H adatom on Ru(10-10), lowest-energy site at a coverage of 1.4 H/nm²; rev-vdW-DF2; largest displacement of a host atom 0.04 Å; strain energy of the host lattice 0.02 eV
gaseous AsFCl, name: chlorofluoroarsenic; ωB97M-V//ωB97X-D3(BJ); As 4p share of the extra electron's orbital in the relaxed anion 87 %; Cl 3p share of the extra electron's orbital in the relaxed anion 6 %; F 2p share of the extra electron's orbital in the relaxed anion 5 %; root-mean-square radius of the extra electron's orbital in the relaxed anion 1.8 Å
reaction SiF(NHSiH3)3 + H3PO4 → SiH3(NH2) + SiF(NHSiH3)2(OP(O)(OH)2) in water, 1 M undissociated species in pure water, implicit solvent only; LC-ωPBE-D3(BJ)/SMD//B3LYP-D4 (remark: checked against only a few measurements); Gibbs energy of reaction at 25 °C -26.6 kJ/mol
thermal ALD of TaSi2 on Si-terminated TaSi2(10-12) from TaI5, then SiH3CH3, doses: 10 Pa for 2 s then 100 Pa for 10 s, with 5 s purges; a mean-field microkinetic model on optB88-vdW//rev-vdW-DF2 (worse than guessing on published processes) (remark: this model missed its lab check; growth from the precursor alone may be false; saturation is unsure, as dense layers rebuild the surface; no growth of TaSi2, with solid C favoured; that may be false, as this functional puts deposition too far uphill); net Si growth per cycle (300 °C) 0.00 atoms/nm²; net Ta growth per cycle (300 °C) 0.00 atoms/nm²